| compound | case | functional | remark | result |
|---|---|---|---|---|
| α-cristobalite SiO2(101) surface with 4.9 single silanol groups per nm² | band of the symmetric C-H stretch of CH3 bonded to Ga (2 modes per cell) at the reacting site after the step Hf-O-H* + GaMe3 → Hf-O-GaMe2* + CH4 (earlier: HfCl4 binds at O-H and loses Cl as HCl, then H2O replaces the grafted group's Cl with OH, releasing HCl (three times)), supercell cross-section 1.6 nm² | rev-vdW-DF2 | not checked against measurements; the product may have lower forms | surface-normal component of the infrared intensity per cell 7.3 km/mol |
| β-phase Si3N4 (0001) surface with areal densities of 6.0 NH2/nm² and 6.0 NH/nm² | band of the rock of NH2 bonded to Si (mixed with the antisymmetric Si-N stretch of NH bonded to two Si; 4 modes per cell) at the reacting site before the step N-H* + HfCl4 → N-HfCl3* + HCl, supercell cross-section 1.5 nm² | DFT-PBEsol | not checked against measurements; less sure, as it couples to atoms that were held | surface-normal component of the infrared intensity per cell 8.6 km/mol |
| bare Ru(0001) | band of the up-and-down vibration of H bonded to three Ru (one mode per cell) at the reacting site before the step Br* + H* → HBr (earlier: HBr dissociates at a bond to H), 1.0 nm² cell | r²SCAN+rVV10 | not checked against measurements | surface-normal component of the infrared intensity per cell 0.3 km/mol |
| a-InGaZnO4 terminated by OH at an areal density of 6.9 nm⁻² | band of the O-H stretch of OH bonded to Ga and Mo (one mode per cell) at the reacting site before the step O-MoO2Cl* + H2O → O-MoO2(OH)* + HCl (earlier: MoO2Cl2 binds at O-H and loses Cl as HCl), supercell cross-section 1.2 nm² | DFT-PBEsol | not checked against measurements; one small patch, and a learned potential made the glass; rough, from few k-points | IR intensity per cell summed over both in-plane directions 16 km/mol |
| hydroxylated monoclinic HfO2(-111), with 2.3 terminal OH and 2.3 bridging OH per nm² | band of the O-H stretch of hydrogen-bonded OH bonded to two Hf (the higher in wavenumber of 2 such; one mode per cell) at the reacting site after the step O-H* + SiCl4 → O-SiCl3* + HCl, 1.3 nm² cell | r²SCAN+rVV10 | not checked against measurements; the product may have lower forms | surface-normal component of the infrared intensity per cell 37 km/mol |
| pristine Mo(110) slab | band of the C-C stretch of CH bonded to two C and Co (mixed with the bend of CH bonded to two C and Co; the higher in wavenumber of 2 such; 2 modes per cell) at the reacting site after the step CoCp(CO)2 → Co(C5H5)(CO)* + CO*, supercell cross-section 1.1 nm² | r²SCAN+rVV10 | not checked against measurements; the product may have lower forms | surface-normal component of the infrared intensity per cell 0.6 km/mol |
| Si(100)-(2×1) with the dangling bond of each dimer atom saturated by H | band of the skeletal bend at CH bonded to two C and Hf (mixed with the antisymmetric Hf-C stretch of CH bonded to two C and Hf; skeletal bend at C bonded to three C and Hf; the 3rd highest in wavenumber of 3 such; one mode per cell) at the reacting site after the step Si-H* + Hf(MeCp)2Me(OMe) → Si-Hf(MeCp)2(OMe)* + CH4, supercell cross-section 1.2 nm² | r²SCAN+rVV10 | not checked against measurements; the product may have lower forms | surface-normal component of the infrared intensity per cell 0.1 km/mol |
| Si0.5Ge0.5(100), with OH on each dimer's Si and H on its Ge, on alternate sides of the row | band of the C-H stretch of CH3 bonded to N (one mode per cell) at the reacting site after the step O-H* + Hf(NMe2)4 → O-Hf(NMe2)3* + HNMe2, 1.2 nm² cell | r²SCAN+rVV10 | not checked against measurements; one random arrangement of the alloy; the product may have lower forms | surface-normal component of the infrared intensity per cell 0.0 km/mol |